DFT results

At the PBE+D3(BJ) level, Al4S3Se3 [P2/m] (+0.75% uniaxial strain along [100]) shows a strain energy Es of 0.424 meV atom⁻¹ and a uniaxial stress (tension positive) of 0.959 GPa.
According to Stillinger-Weber (force field), greenockite (CdS) (+3% biaxial strain in the (0001) plane, other dimensions held) has a strain energy Es of 20.37 meV atom⁻¹ and an average of the two in-plane principal stresses (tension taken as positive) of 4.151 GPa.